r²SCAN run on P63mc ZnO containing 2.6×10²¹ cm⁻³ of Ca_Zn substitutional defects (6.25% of Zn sites), periodic array of neutral dopants, at the undoped r2SCAN lattice, no spin-orbit coupling (remark: not checked against measurements) finished: EV(doped) − EV(undoped) with the host cores aligned = -0.008 eV, band-unfolding weight of the VBM state = 90 %, calcium character of the valence band edge = 0.4 %, CBM shift upon doping, with host-core alignment = 0.161 eV, retained spectral weight at the conduction band minimum (CBM) = 92 %, percentage contribution of calcium to the conduction band minimum (CBM) = 1.1 %
rev-vdW-DF2//r2SCAN+rVV10 run on bare W(110), reaction [C2H3O2]* + Mo(C6H6)2 → [C2H3O2]Mo(C6H6)* + C6H6 at a full inhibitor layer of acetic acid (bound by AcOH → C2H3O2* + ½ H2; 7.4 per nm²), 1.48 nm² cell (remark: not checked against measurements; a structure isn't fully relaxed) finished: ΔE_rxn (separated reactants → adsorbed products) = 1.03 eV, ΔE, separated reactants → separated products = 1.38 eV
optB88-vdW//PBE0-D3(BJ) run on the gas-phase reaction Al(C2H5)2(CH3O) → Al(C2H5)(CH3O) + C2H5 (remark: not checked against measurements) finished: ΔrH(298 K) = 293.9 kJ mol⁻¹
r2SCAN+rVV10 run on a 2-atom Nb cluster on Si(111), with one H on each top Si atom, lowest form found, including any reaction with the surface (remark: this method missed its lab check; it reacts with the surface, and a lower structure may well be missing) finished: average adatom–adatom binding energy per atom of the cluster, isolated-adatom reference (positive = attractive) = 0.92 eV, energy per atom relative to the bulk metal = 2.45 eV, average energy per atom needed to remove all atoms of the cluster from the surface to vacuum as free atoms = 4.31 eV
r2SCAN+rVV10 run on clean RuAl(110) slab, Br atom (in Br3Ti; bonded to Ti, and to Ru of the surface; one of 3 alike) of reacted TiBr4 (split into Br3Ti (on Al and Ru) and Br (on Ru)), coverage 1.00 per nm² (remark: other products may be lower) finished: d(Br–Ti) = 2.51 Å, d(Br–Ru_surf) = 2.65 Å, height above the topmost non-hydrogen atom of the adsorbate-free surface = 2.7 Å
r2SCAN+rVV10 run on non-crystalline SiO2 with free OH at an areal density of 1.4 nm⁻², etch step (*O)3Si(OH) + HF(g) + H2O(g) → (*O)2SiF(OH) + *OH + H2O(g) (HF breaking the Si-O back bond, with H2O as the proton's relay), at the Si that starts bonded to O at 1.62, O at 1.63, O at 1.65 and O at 1.66 Å, whose 1.66 Å bond breaks, 1.45 nm² cell (remark: one patch of a glass that a learned potential made; one site of one small amorphous model; other bonds change too; the surface is metastable, as it has a lower form) finished: zero-point correction ΔE_ZPE to the energy of reaction from isolated reactants to isolated products = 0.12 eV
rev-vdW-DF2//r2SCAN+rVV10 run on β-Si3N4(0001) with 6.0 NH2 and 6.0 NH per nm², reaction N-SiCl3* + N2H4 → N-SiCl2(NHNH2)* + HCl (co-reactant's ligand exchange; following N-H* + SiCl4 → N-SiCl3* + HCl; the grafted Si is bonded to one NH of the surface), 1.50 nm² cell (remark: r2SCAN+rVV10 missed its lab check on barriers; other bonds change too) finished: activation energy of the reverse reaction starting from the adsorbed products = 0.83 eV, overall energy barrier including desorption (largest rise from any state to a later one) = 1.07 eV
rev-vdW-DF2 run on Al(N(CH3)2)(Me-amd) adsorbed on Al/Sc-terminated Al3Sc(111), Me-amd: N,N'-dimethylacetamidinate finished: net charge of the adsorbed species by Bader analysis = -0.10 e, adsorbate-induced work function change, one adsorbate per 2.03 nm² = -0.74 eV, highest-frequency harmonic mode of the adsorbate = 3055 1/cm
TASK on r2SCAN geometries run on P-substituted Si3Ge (P-4m2 host, 0.694% P occupancy of the Si sites, 2.5×10²⁰ dopants per cm³), ordered alloy, periodic array of neutral dopants, site beside 4 Si, at the undoped r2SCAN lattice, site symmetry -42m, no spin-orbit coupling (remark: the same calculation in HSE06 missed its lab check; another form is close in energy, and other methods may prefer it) finished: Drude effective mass of the dopant-free host with as many conduction electrons, modelled with rigid bands = 0.448 m_0, unscreened plasmon energy of the undoped host at matched electron density in the rigid-band approximation (RBA) = 0.880 eV
LAK on r2SCAN geometries run on amorphous indium gallium zinc oxide with an atomic ratio of In:Ga:Zn = 10:1:1, In atom (bonded to 6 O; 2.76 Å from the defect) at interstitial H (charge -1; as H on metal; nearest metals In at 1.8 Å, In at 2.1 Å, In at 2.8 Å, In at 2.8 Å and In at 2.8 Å) (remark: such values missed their lab check, which had only other elements; a learned potential made the glass; usually not the lowest form at this charge) finished: ¹¹⁵In quadrupole coupling C_Q (eQV_zz/h) = 163 MHz
LDA on r2SCAN+rVV10 geometries run on a free-standing (001) film of 2 cation layers cut from polar orthorhombic (Pca21) Hf0.5Zr0.5O2, polar axis c, Hf and Zr in alternate planes, 1×2 cell, with 1 × (O²⁻ added on the positive face and O²⁻ taken off on the negative face) per 53 Å² cell, faces named by its polarization as cut (remark: not checked against measurements; the film left that phase as it relaxed, and what it became depends on the search; rough, as the bare film leaves this phase) finished: E(film with charges on its faces) − E(bare film), per charge pair = -1.495 eV
r2SCAN with HSE06 band edges run on zinc-blende BP (space group F-43m), interstitial C (remark: a lower state may be missing) finished: (+/0) thermodynamic transition level above the valence band edge = 1.05 eV, (+/0) thermodynamic transition level below the conduction band edge = 0.91 eV, (0/−) thermodynamic transition level above the valence band edge = 1.68 eV, (0/−) thermodynamic transition level below the conduction band edge = 0.28 eV
RPBE run on TaSi2 (space group P6222), Pt on Si's site (remark: not checked against measurements) finished: formation energy above that of the most favorable Pt site, at the Ta-rich extreme where the formation energy of a native defect falls to zero = 0.00 eV, formation energy above that of the most favorable Pt site, at the Si-rich extreme where the formation energy of a native defect falls to zero = 2.30 eV, defect formation energy relative to the lowest-energy Pt site, with chemical potentials halfway between their extremes = 0.00 eV
r²SCAN run on amorphous Ga-Zn oxide (Ga:Zn = 1:1), O atom (bonded to 1 Ga and 2 Zn; 3.30 Å from the defect) at an O vacancy (charge 0; the missing O was bonded to 2 Ga and 1 Zn; nearest metals Zn at 1.6 Å, Ga at 1.6 Å, Ga at 2.7 Å, Zn at 3.7 Å and Ga at 3.7 Å) (remark: such values missed their lab check; a learned potential made the glass) finished: ¹⁷O quadrupolar coupling constant C_Q = 2.79 MHz, quadrupolar asymmetry = 0.84
TASK run on O interstitial near the amorphous Al2O3/amorphous InGaZn4O7 interface, 2.5 Å into the amorphous InGaZn4O7 from interface 2, bonded to 3 In at charge 0, bonded to 3 In at charge -2 (remark: one site in one model; a metastable level in HSE06; the glass itself may hold the carrier; includes a wider rearrangement of the stack; not converged with the cell's size; the same calculation in HSE06 missed its lab check) finished: thermodynamic charge-state transition energy (-1/-2) measured from the valence band top of amorphous InGaZn4O7 = 0.51 eV
harmonic transition-state theory on r2SCAN+rVV10//rev-vdW-DF2 run on loss of one O atom from adsorbed POF3 to the Rh(111) surface, leaving PF3* and O* (remark: the same calculation in rev-vdW-DF2 missed its lab check on barriers; the slab's lower magnetic state isn't used) finished: lg(k_fwd/s⁻¹) at 200 °C = 11.3, lg(k_fwd/s⁻¹) at 300 °C = 11.6, lg(k_fwd/s⁻¹) at 400 °C = 11.8, log10 kb (s⁻¹ per site, unit coverages) at 300 °C = 4.4, log10 of the probability of reaction per surface impingement from the gas at 300 °C = -0.1